Calculated properties

r2SCAN gives cubic magnesium palladium fluoride MgPdF6 in Fm-3m a calculated minimum direct band gap of 1.99 eV.